Computed values

As2InRu (P2_1/c, No. 14), spin polarisation off by r2SCAN+rVV10 → density 7.98 g/cm³, cohesive energy 4.19 eV/atom, states at Fermi level 0.141 per eV per atom
BBaO4Y (Amm2, No. 38) by r2SCAN → density 4.91 g/cm³, energy above competing phases 17 meV/atom, cohesive energy 6.70 eV/atom
CrNbO4 (I4_1md, No. 109) by r2SCAN+U → density 5.31 g/cm³, energy above competing phases 8 meV/atom
Al2O4Pd (C2/m, No. 12) by r2SCAN → density 5.16 g/cm³, energy above competing phases 58 meV/atom, cohesive energy 5.71 eV/atom, states at Fermi level 0.08 per eV per atom